Calculated properties

According to ωB97M-V/SMD//B3LYP-D4, the aqueous cleavage of the Ge-H bond of GeF3-H by HF2⁻ (3 further explicit waters, etchant at 1 mol/L, associative path) (remark: this method missed its lab check; no saddle was found, so a constrained structure stands in for it; in ωB97M-V/SMD it lies below a neighboring minimum, so is no barrier from that side) has a free energy of the Ge–F bond-forming transition state TS1 relative to the isolated reactants at 25 °C of 32.0 kJ/mol.
At the r2SCAN-D4/SMD//B3LYP-D4 level, F⁻ attack on a Ge(SiH3)2(OH)-SiH3 cluster representing SiGe with Ge–Si bond rupture in aqueous medium (extra explicit waters: 3, etchant: 1 M, mechanism: associative) (remark: this method missed its lab check; no saddle was found, so a constrained structure stands in for it) shows a free energy of the Ge–F bond-forming transition state TS1 relative to the isolated reactants at 25 °C of 63.1 kJ/mol.
According to PBE0-D3(BJ)/SMD//B3LYP-D4, the Si-F cleavage reaction between the OH⁻ anion and halogen-etched silicon in aqueous media (cluster model: Si(SiH3)3-F) (extra explicit waters: 2, etchant: 1 M, mechanism: associative) (remark: this method missed its lab check; no saddle was found, so a constrained structure stands in for it; in ωB97M-V/SMD it lies below a neighboring minimum, so is no barrier from that side) has a Gibbs free energy difference ΔG at 25 °C of transition state 1 (Si-O formation accompanied by H transfer) with respect to the sum of the isolated reactants of 36.8 kJ/mol.
According to LC-ωPBE-D3(BJ)/SMD//B3LYP-D4, the reaction of the HF2⁻ ion with GeH(SiH3)F-H (a cluster model of SiGe) in water that breaks the Ge-H bond (extra explicit waters: 3, etchant: 1 M, mechanism: associative) (remark: this method missed its lab check; no saddle was found, so a constrained structure stands in for it) has a free energy of the Ge–F bond-forming transition state TS1 relative to the isolated reactants at 25 °C of 29.5 kJ/mol.